An O atom (neighbours Ga at 1.82 Å (which has 4 O), Ga at 1.83 Å (4 O), Zn at 2.00 Å (4 O)) in amorphous InGaZnO4 (cooled at 3 K/ps) (defect-free, quenched sample 7, 1 eV broadening, energy scale calibrated to ZnO's measured peak) was studied in r2SCAN with a full core hole (remark: not checked against measurements; a learned potential made the glass), where its maximum cross-section σ_max of the 1st of 2 O K-edge absorption peaks equals 1.05 Mb and its oxygen K-edge photoabsorption cross section at peak 2 of 2 equals 0.97 Mb.